Calculated properties

At the r2SCAN-D4//ωB97X-D3(BJ) level, the reaction of AlF3 with Si2Cl6 to form Al(SiCl3)F2 and SiCl3F in the gas phase (remark: not checked against measurements) shows an enthalpy of reaction at 298 K of 28.3 kJ/mol.
According to r2SCAN-D4//ωB97X-D3(BJ), the metathesis reaction CuI + Al(C2H5)3 → Cu(C2H5) + Al(C2H5)2I in the gas phase (remark: not checked against measurements) has an enthalpy of reaction at 298 K of 0.7 kJ/mol.
According to CCSD(T)//ωB97X-D3(BJ), the gas-phase reaction of WO2Cl2 with HN(CH3)2 giving WO2(N(CH3)2)Cl and HCl (remark: the same calculation in ωB97M-V missed its lab check on transition metals' reaction enthalpies) has an enthalpy of reaction at 298 K of 1.0 kJ/mol.
According to CCSD(T)//ωB97X-D3(BJ), the metathesis reaction ZrHF3 + BH3 → ZrH2F2 + BH2F in the gas phase (remark: not checked against measurements) has an enthalpy of reaction at 298 K of 86.6 kJ/mol.